DFT results

CsGeSb (space group P6₃mc, hexagonal) by PBEsol → lowest zone-centre optic mode frequency (negative when imaginary) 36.60 cm^-1
Ti₂WCo₆Ni₃ (space group R3m, rhombohedral) by SevenNet-l3i5 (machine-learned potential) → lowest zone-centre optic mode frequency (negative when imaginary) 88.74 cm^-1
AsSeI (space group C2/m, monoclinic) by rVV10 → lowest zone-centre optic mode frequency (negative when imaginary) 49.02 cm^-1
K₂GeBr₄ (space group I4/mmm, tetragonal) by PBEsol → lowest zone-centre optic mode frequency (negative when imaginary) -25.96 cm^-1
LiNbCl₆ (space group R3̄, rhombohedral) by SevenNet-l3i5 (machine-learned potential) → lowest zone-centre optic mode frequency (negative when imaginary) 55.17 cm^-1
Ba2FeF6 (space group I4/mmm) by MACE-MPA-0 (machine-learned potential) (remark: doubtful: it relaxed to a cell whose proportions differ from the given one's by over 8%) → lowest zone-centre optic mode frequency (negative when imaginary) 41.03 cm^-1
ordered Sn₀.₂₅Ge₀.₇₅Te (space group Pmmm, orthorhombic) by MACE-MPA-0 (machine-learned potential) → lowest zone-centre optic mode frequency (negative when imaginary) -74.51 cm^-1
ordered In₀.₅Ga₀.₅Bi (space group P3m1, trigonal) by r2SCAN → lowest zone-centre optic mode frequency (negative when imaginary) 20.54 cm^-1
Ba2Al2O5 (space group Immm) by MACE-MPA-0 (machine-learned potential) → lowest zone-centre optic mode frequency (negative when imaginary) -47.14 cm^-1
BeHg₃S₄ (space group P4̄3m, cubic) by PBEsol → lowest zone-centre optic mode frequency (negative when imaginary) 26.19 cm^-1
BaLa₂Co (space group R3̄m, rhombohedral) by HSE06 → lowest zone-centre optic mode frequency (negative when imaginary) 21.88 cm^-1
Ti8InC4 (space group I4/m) by PET-OMAD-S (machine-learned potential) → lowest zone-centre optic mode frequency (negative when imaginary) 82.74 cm^-1
SrCrS₂ (space group P4/nmm, tetragonal) by PET-OMat-S (machine-learned potential) → lowest zone-centre optic mode frequency (negative when imaginary) 54.50 cm^-1
ordered In₀.₅Al₀.₅Ni (space group P4/mmm, tetragonal) by SevenNet-l3i5 (machine-learned potential) → lowest zone-centre optic mode frequency (negative when imaginary) 102.8 cm^-1
ordered Cd₀.₅Zn₀.₅Te (space group R3m, rhombohedral), -3% biaxial strain in the (0001) plane by optB88-vdW → lowest zone-centre optic mode frequency (negative when imaginary) 28.61 cm^-1
Sr4MgTe5 (space group I4/mmm) by MACE-MPA-0 (machine-learned potential) → lowest zone-centre optic mode frequency (negative when imaginary) -118.4 cm^-1